{"formula": "a-SiO2 (4.1 OH/nm²)", "case": "reaction O-[C3H9Si]* + MoOF4 → O-MoOF3* + [C3H9Si]F at a full inhibitor layer of (dimethylamino)trimethylsilane (bound by SiMe3(NMe2) + H* → SiC3H9* + C2H7N; 2.8 per nm²), 1.45 nm² cell", "xc": "HSE06-D3(BJ)//r2SCAN+rVV10", "remark": "not checked against measurements; an unconfirmed saddle; one patch of a glass that a learned potential made; the slab has a lower form", "transition-state energy (relative to the separated reactants) [eV]": 0.70, "activation barrier (from the adsorbed state) [eV]": 1.25}
{"formula": "pristine Ru(0001)", "case": "reaction Ru(tmm)(CO)3 → Ru(tmm)(CO)2* + CO* (Ru(tmm)(CO)3 = tricarbonyl(trimethylenemethane)ruthenium) at a full inhibitor layer of trimethylamine (bound by NMe3 → C3H8N* + ½ H2; 3.2 per nm²), less one molecule per cell,, 1.57 nm² cell", "xc": "rev-vdW-DF2//r2SCAN+rVV10", "remark": "not checked against measurements; the inhibitors move aside, over an unknown barrier; the top may be a constrained point on the way into the layer", "transition-state energy (relative to the separated reactants) [eV]": 0.13, "shift of the transition-state energy by the inhibitor (inhibited less uninhibited surface, each at its best site) [eV]": 3.47}
{"formula": "(0001) surface of β-Si3N4 with 6.0 OH and 6.0 NH groups per square nanometre", "case": "reaction O-[C4H12NSi]* + MoO2Cl2 → O-MoOCl2(O[C4H12NSi])* at a full inhibitor layer of bis(dimethylamino)dimethylsilane (bound by SiMe2(NMe2)2 + H* → SiC4H12N* + C2H7N; 2.0 per nm²), 1.50 nm² cell", "xc": "optB88-vdW//r2SCAN+rVV10", "remark": "not checked against measurements; from a constrained structure, not a true saddle; the slab has a lower form", "transition-state energy (relative to the separated reactants) [eV]": 1.72, "activation barrier (from the adsorbed state) [eV]": 2.38}